First-principles data

* ordered Ni3Ga0.5Al0.5 (P4/mmm), at 3 GPa: GGA-PBEsol (remark: doubtful: the average over energy may be far from the value at the Fermi level itself, and can even change the other way) density of states within about 0.2 eV of the Fermi energy 0.902 states/eV per atom